Computed values

Within HSE06 hybrid DFT, Sr₄SiI₄ (space group P2₁/m, #11) is found to have a calculated direct gap Eg^dir of 0.98 eV. Within HSE06 hybrid DFT, antifluorite K2PtCl6 (space group Fm-3m) is found to have a calculated direct gap Eg^dir of 3.06 eV. KOH·2H2O (space group Amm2) was studied in r²SCAN+rVV10, where its calculated direct gap Eg^dir equals 5.00 eV. Within r²SCAN0, LiRaF3 (space group P4/nmm) is found to have a calculated direct gap Eg^dir of 9.94 eV, a density of 6.58 g/cm3 and an energy relative to competing phases of 106 meV per atom.